CuSrF$_4$ (I4/mcm) by DFT (PBEsol) -> enthalpy of formation -2.73 eV per atom
IrCoSr$_2$O$_6$ (C2/m) by r2SCAN meta-GGA -> crystallographic density D$_x$ 7.20 g/cc, energy relative to the most stable decomposition products 4 meV atom⁻¹, E$_{coh}$ 5.21 eV per atom, DOS at the Fermi level 0.07 per eV per atom